Simulation summary

Q: What does PBEsol give for InBiS<sub>3</sub> in P2<sub>1</sub>/m ((010)-plane biaxial strain: +1.6%)?
A: The lowest optical phonon at the zone centre (negative if imaginary) is 41.20 cm⁻¹, the mean electronic relative permittivity is 9.995 and the long-wavelength refractive index (mean over directions) is 3.162.

Q: What does HSE06 give for In<sub>4</sub>SbPBi<sub>2</sub> in I-4 ((001)-plane biaxial strain: +1%)?
A: The theoretical band gap is 0.00 eV.

Q: What does r2SCAN give for TiTaNb<sub>2</sub>Si<sub>2</sub> in Immm (remark: doubtful: the cell and its end members may not have kept one structure)?
A: The energy of mixing from NbTiSi and NbTaSi in the I4/mmm structure is -9.964 meV/atom.

Task: estimate the PBEsol result for ZrCaN<sub>2</sub> in R-3m.
Answer: theoretical band gap 0.37 eV